We ran r2SCAN on a (110)-oriented surface of Zn17 Zr3 (space group Im-3, No. 204) and found that its E_surf is 1.31 J/m^2.
We ran r2SCAN on a (111)-oriented surface of Cu3 N3 Pt6 Ti7 (space group Pm-3m, No. 221) and found that its E_surf is 1.93 J/m^2.
We ran r2SCAN on a (0001)-oriented surface of P2 Sc2 Se2 Tl1 Zr1 (space group R-3m, No. 166) and found that its E_surf is 0.18 J/m^2.
When a (105)-oriented surface of Mo1 Re1 Si3 (space group I4mm, No. 107) is calculated with r2SCAN, the E_surf is 2.04 J/m^2.
We ran r2SCAN on the (103) surface of LiBe2BO4 (space group I-4) and found that its E_surf is 1.44 J/m^2.
When a (001)-oriented surface of Cu1 Ho2 Ni2 (space group Immm, No. 71) (NM calculation) is calculated with r2SCAN, the E_surf is 1.37 J/m^2.
When a (101)-oriented surface of Cs3 I5 Mg1 (space group I4/mcm, No. 140) is calculated with r2SCAN+rVV10, the E_surf is 0.20 J/m^2.
We ran r2SCAN on a (130)-oriented surface of Be3 Te5 Zn2 (space group Cmc2_1, No. 36) and found that its E_surf is 0.31 J/m^2.
We ran r2SCAN+rVV10 on the (111) surface of Pt2BP7F24 (space group Pm) and found that its E_surf is 0.11 J/m^2.
When a (010)-oriented surface of Ge2 Mn1 O6 (space group Pbcn, No. 60) is calculated with r2SCAN, the E_surf is 1.62 J/m^2.
When the (20-21) surface of TbNiIn (space group P-62m) (no spin) is calculated with r2SCAN, the E_surf is 1.25 J/m^2.
We ran r2SCAN on a (112)-oriented surface of Ge1 N4 O1 Th1 Y2 (space group I4/mcm, No. 140) and found that its E_surf is 1.47 J/m^2.
When a (110)-oriented surface of Cu2 Ni1 Si1 (space group Cmce, No. 64) (NM calculation) is calculated with r2SCAN, the E_surf is 1.58 J/m^2.
We ran r2SCAN on a (100)-oriented surface of Mn1 Pt1 Si1 (space group Pnma, No. 62) and found that its E_surf is 1.28 J/m^2.
We ran r2SCAN+rVV10 on a (102)-oriented surface of sodium nitrate (NaNO3) (space group Pnma, No. 62) and found that its E_surf is 0.27 J/m^2.
We ran r2SCAN on a (010)-oriented surface of monoclinic indium tantalate and found that its E_surf is 0.97 J/m^2.